HSE06 on r2SCAN+rVV10 geometries predicts that La/Ta co-substituted anatase TiO₂ with 1 La and 1 Ta on the Ti sublattice per 16 f.u. (lowest-energy configuration found, zero stress) (remark: the same calculation in r2SCAN+rVV10 missed its lab check; the rutile cell is partly reconstructed; the rutile cell can't hold a distortion that may lower it; these methods wrongly put other TiO2 phases below rutile) has an energy relative to the rutile phase of -101.2 meV per formula unit.
r2SCAN on r2SCAN+rVV10 geometries predicts that intact adsorbed NbCl5 on pristine Rh(111) (adsorbed at a surface density of 1.01 × 10¹⁴ per cm²) (remark: at best metastable, as a reacted form is lower) has a work function with the adsorbate of 5.63 eV.
RPBE//rev-vdW-DF2 predicts that SiF₂I* → SiFI* + F* on the Si/Ti-terminated C54-TiSi₂(131) surface (lattice parameters a < b < c) has an activation barrier from the adsorbed reactant of 0.52 eV.
RPBE//r2SCAN+rVV10 gives the reaction Ru(EtCp)(NC4H4) → C11H12NRu* + H* (by C-H scission; Ru(EtCp)(NC4H4) = (ethylcyclopentadienyl)(pyrrolyl)ruthenium) on bare W(110) (1.13 nm² cell) (remark: not checked against measurements) a reaction energy (from the separated reactants to the adsorbed products) of -2.06 eV.
r2SCAN+rVV10 predicts that layered hexagonal (held flat) Ga0.75Sc0.25N with compensating vacancies on 2.08% of the cation sites and compensating vacancies on 2.08% of the N sites (unstressed, disorder represented by a single Ga₃₅Sc₁₂N₄₇ quasirandom cell) (remark: not checked against measurements) has an energy relative to the wurtzite phase of 245.8 meV per formula unit.
ωB97M-V//r2SCAN+rVV10 with a CCSD(T) cluster correction predicts that the reaction Si-H* + SiMe3(NMe2) → Si-NMe2* + SiHMe3 (SiMe3(NMe2) = (dimethylamino)trimethylsilane) on Si-H-terminated α-cristobalite SiO₂(101) (4.9 groups/nm²) (A = 1.63 nm² per cell) (remark: not checked against measurements) has a reaction energy (from the separated reactants to the adsorbed products) of -0.69 eV, a reaction energy (from the separated reactants to the separated products) of -0.32 eV and a desorption energy of the gaseous product of 0.37 eV.
HSE06 (partly with r2SCAN force constants) + T-matrix and Boltzmann transport predicts that Sb_B in cubic BAs (+2 charge state, 1 × 10²⁰ defects per cm³, excluding phonon scattering by free carriers) (remark: the same calculation in r2SCAN missed its lab check on dopants that give free carriers; from a small supercell, whose images affect the defect strongly) has a reduction of the lattice thermal conductivity at 300 K of 91 % and an added thermal resistivity at 300 K of 6.0 m K/kW.
ωB97X-D3(BJ) predicts that gaseous SnF3(NH2) (name: amidotrifluorotin) has a Sn-F distance (center to ligand) of 1.896 Å, a Sn-N distance of 1.975 Å, a smallest F-Sn-F angle of 105 degrees, a largest F-Sn-F angle of 109 degrees, a smallest F-Sn-N angle of 112 degrees and a largest F-Sn-N angle of 114 degrees.
LAK predicts that La on Al's site in a stack of amorphous Al₂O₃ between TaN(001) electrodes with 4.8 more O per nm² (2.6 Å from the electrode's outermost atomic layer at interface 1, bonded to 4 O, 8.0×10¹³ cm⁻²) (remark: one site in one model; includes a wider rearrangement of the stack; not checked against measurements) has a formation energy at the electrode's Fermi level (against double hcp La and fcc Al) of -0.84 eV.
r2SCAN on HSE06 geometries gives P_Hf in monoclinic HfO₂ (charge 0, spin 1/2, about C1 symmetry, nucleus: O with 1 P at 1.57 Å and 2 Hf at 2.22 to 2.26 Å, 1.57 Å from the atom with the most spin) (remark: this charge is never the stable one; in a test radical the isotropic part was over 25% off the all-electron value) an isotropic ¹⁷O hyperfine coupling a of -40.7 MHz and an axial ¹⁷O hyperfine coupling b (A∥ = a + 2b) of -16.7 MHz.
rev-vdW-DF2 predicts that Ru(cyclo[CH2CHCHCHCHCH])(C6H6) adsorbed on Al-terminated RuAl(100) (remark: some starts fell apart, so it may be short-lived) has a net Bader charge on the adsorbate of -2.60 e, a work function change on adsorption (one adsorbate per 1.61 nm²) of 0.17 eV and a highest harmonic wavenumber of the adsorbate of 3101 cm-1.
r2SCAN-D4//ωB97X-D3(BJ) gives gaseous GeCl(OH) (name: chloro(hydroxo)germanium) (remark: not checked against measurements) a vertical ionization energy of 10.42 eV, an adiabatic ionization energy of 9.83 eV, a vertical electron affinity of 0.59 eV, an adiabatic electron affinity of 0.87 eV and an anion vertical detachment energy of 1.05 eV.
LAK on r2SCAN geometries gives an O atom (bonded to 3 In; 3.04 Å from the defect) at an O vacancy holding one H (charge -1; as H on metal; the missing O was bonded to 3 In; nearest metals In at 1.8 Å, In at 1.9 Å, In at 2.2 Å, In at 3.5 Å and In at 3.5 Å) in In₂O₃ (amorphous) (remark: such values missed their lab check; a learned potential made the glass; it may ionize in a larger cell; metals trap two of the electrons, and in HSE06 such forms are almost never as stable as charge +1) a quadrupole coupling C_Q of ¹⁷O of 4.74 MHz.
r2SCAN gives a Ga atom (bonded to 4 O at 1.80 to 1.92 Å) in amorphous indium gallium zinc oxide with an atomic ratio of In:Ga:Zn = 4:2:3 (quenched sample no. 1, free of defects) (remark: such values missed their lab check; a learned potential made the glass) a quadrupole coupling C_Q of ⁷¹Ga of 20.3 MHz and a field-gradient asymmetry η of 0.76.
r2SCAN+rVV10 predicts that NiCp2 adsorbed on hydroxylated anatase TiO2(001), with 4.7 terminal OH per nm² (0.78 intact molecules per nm²) (remark: the gap nearly closes, so it's sensitive to the cell and method; the real surface's reconstruction is left out) has a net Bader charge on the adsorbate of 0.22 e, a vacuum level shift on adsorption of -0.90 eV and a magnitude of the adsorbate's Hirshfeld spin moment of 1.75 μB.
rev-vdW-DF2 predicts that conversion of the ring species cyclo[C(CHCH)CHCHCHCHCH]* to cyclo[C(CHCH)CCHCHCHCH]* with release of H* onto Mo(321) has a C-H distance in the transition state (breaking bond) of 1.62 Å, a magnitude of the transition state's imaginary frequency (rigid slab) of 912 cm-1, a net Bader charge on the adsorbate in the transition state of -2.30 e and a zero-point correction to the forward barrier of -0.19 eV.
r2SCAN+rVV10 gives EtSH adsorbed on fluorinated α-Al2O3(0001), with 15.3 bridging F per nm² (0.73 intact molecules per nm²) a shortest nonbonded distance from adsorbate H to surface F of 2.53 Å.
rev-vdW-DF2//r2SCAN+rVV10 gives the reaction Al(acac)2* + F* + Sn(acac)2(g) → Al(acac)3* + SnF(acac)(g) at a top Al atom (originally bonded to 5 F) on α-AlF₃(011̄2), five-coordinated site (surface area of 1.92 nm² per cell) (remark: not checked against measurements; a state may be metastable) a reaction energy of the ligand's uptake of 1.09 eV.
DD-RSH-CAM predicts that Pᵢ in rutile GeO₂ (remark: a lower state may be missing; an unsure finite-size correction; the host's gap may be too wide; this method missed its lab check) has a transition level above valence band (+5/+3) of 3.29 eV and a transition level below conduction band (+5/+3) of 1.95 eV.
ωB97M-V//ωB97X-D3(BJ) predicts that the gas-phase dissociative ionization e⁻ + SbH2(vinyl) → SbH2⁺ + C2H3 + 2 e⁻ (remark: not checked against measurements) has a thermochemical threshold energy at 0 K of 11.36 eV.
rev-vdW-DF2 predicts that the band of the Si-H stretch of SiH bonded to three Si (one mode per cell) at the reacting site after the step SiH3* → SiH* + H2(g) (at two bonded surface atoms (Ge-SiH3 and Ge-H)) on otherwise hydrogen-covered silicon (110) face (in-plane cell area of 1.3 nm²) (remark: the product may have lower forms) has a harmonic wavenumber of 2087 cm-1.
HSE06 predicts that Ga-for-Ge substitution in suspended single-layer GeS with puckered (phosphorene-like) structure (remark: such sites, shapes and spins missed their lab check) has a net spin moment (charge +1) of 0.0 μB, a distance from the Ga atom to its nearest neighbour, S (charge +1) of 2.21 Å, a Bader charge of the Ga atom (charge +1) of 1.29 e, a net spin moment (charge 0) of 1 μB, a distance from the Ga atom to its nearest neighbour, S (charge 0) of 2.36 Å and a Bader charge of the Ga atom (charge 0) of 0.94 e.
HSE06 on r2SCAN geometries gives an O atom (bonded to 1 In and 2 Ga; to 2 In and 2 Ga without the defect; 2.40 Å from the defect) at an O vacancy holding two H (charge +2; as one H on metal and a hydroxyl; the missing O was bonded to 1 In and 2 Ga; nearest metals Ga at 1.9 Å, Ga at 2.1 Å, In at 2.3 Å, Zn at 2.9 Å and Zn at 3.1 Å) in amorphous InGaZnO4 (remark: such values missed their lab check; a learned potential made the glass; includes a lasting rearrangement of the glass) a quadrupole coupling C_Q of ¹⁷O of 4.56 MHz.
ωB97X-D3(BJ) predicts that gaseous WCl2(OH)⁺ (triplet, cation of: dichloro(hydroxo)tungsten) (remark: a ground state's spin is unsure) has a W-Cl distance (center to ligand) of 2.191 Å, a W-O distance of 1.778 Å, a Cl-W-Cl angle of 110 degrees, a smallest Cl-W-O angle of 124 degrees and a largest Cl-W-O angle of 126 degrees.
a collision-limit estimate on ωB97M-V//PBE0-D3(BJ) gives the gas-phase reaction Si(NMe2)3(hmds) → Si(NMe2)3 + hmds (hmds: bis(trimethylsilyl)amido) (remark: not checked against measurements) a log10 of an upper bound on the high-pressure rate constant in s⁻¹ (200 °C) of -30.6, a log10 of an upper bound on the high-pressure rate constant in s⁻¹ (300 °C) of -21.3 and a log10 of an upper bound on the high-pressure rate constant in s⁻¹ (400 °C) of -14.7.
transition-state theory on rev-vdW-DF2//r2SCAN+rVV10 gives the reaction N-H* + MoOF4 → N-MoF4(OH)* on AlN(0001), with NH2 on three in four of the top Al atoms and NH3 on the rest (1.00 nm² cell, gas at 10 Pa) (remark: this method missed its lab check on sticking probabilities; a lower path may exist; includes a surface proton's move; other bonds change too; the polar slab has an unscreened field; with estimated vibrations) a log10 of the rate constant of the reaction from the adsorbed state in s⁻¹ (250 °C) of 7.2.
r2SCAN gives a Zn atom (bonded to 4 O at 1.90 to 2.01 Å) (the lower in coupling of 2 such) in amorphous indium gallium zinc oxide with an atomic ratio of In:Ga:Zn = 5:1:6 (quenched sample no. 4, free of defects) (remark: such values missed their lab check; a learned potential made the glass; the sign means little, as η is near 1) a quadrupole coupling C_Q of ⁶⁷Zn of -21.0 MHz and a field-gradient asymmetry η of 1.
ωB97X-D3(BJ) gives gaseous C6F14⁺ (doublet, cation of: perfluorohexane) a lowest Hirshfeld spin population on one C atom of 0.03 and a highest Hirshfeld spin population on one C atom of 0.14.
PBEsol gives the Mo vacancy on Al-terminated C2/m Al8Mo3(100) (ideal cleavage, energetically preferred termination, indexed in the cell with β = 101°) (remark: not checked against measurements) an effective formation energy (against the bulk, stoichiometric crystal at 300 °C) of 0.39 eV.
r2SCAN+rVV10 predicts that the reaction Hf(NEtMe)4 → C12H31HfN4* + H* (by C-H scission; Hf(NEtMe)4 = tetrakis(ethylmethylamido)hafnium) at a full inhibitor layer of pyridine (bound by pyridine → C5H4N* + ½ H2; 4.7 per nm²) on bare Cu(111) surface (A = 1.48 nm² per cell) (remark: the inhibitors move aside, over an unknown barrier) has a reacting C-H distance at the transition state of 1.87 Å, a reacting H-Cu distance at the transition state of 1.61 Å and a reacting C-Cu distance at the transition state of 2.26 Å.
HSE06 ΔSCF gives an O atom (bonded to 2 Al at 1.69 to 1.70 Å with an angle of 136°; 3.7 Å from the defect's centre; 1.9 Å into the amorphous Al2O3 from the interface) at an O vacancy (charge +2; 4.2 Å into the amorphous Al2O3 from the interface) in a stack of all-amorphous Al₂O₃-on-In₃GaZn₂O₈ stack (remark: atoms' shifts narrowly missed their lab check; one small model of the interface; includes a wider rearrangement of the stack) a core-level O 1s binding-energy shift (relative to the same atom without the defect) of 0.19 eV.
HSE06 (partly with r2SCAN force constants) + T-matrix and Boltzmann transport predicts that Ag_Si in 3C-SiC (neutral charge state, spin moment 3 μB, defect density 1×10²⁰ cm⁻³) (remark: the same calculation in r2SCAN missed its lab check; leaves out scattering by the defect's spin or reorientation; from a small supercell, whose images affect the defect strongly) has a mean phonon-defect scattering rate (2 THz) of 1.3 ns⁻¹, a mean phonon-defect scattering rate (3 THz) of 29 ns⁻¹, a mean phonon-defect scattering rate (4 THz) of 640 ns⁻¹, a mean phonon-defect scattering rate (6 THz) of 49 ns⁻¹, a mean phonon-defect scattering rate (8 THz) of 71 ns⁻¹ and a mean phonon-defect scattering rate (12 THz) of 100 ns⁻¹.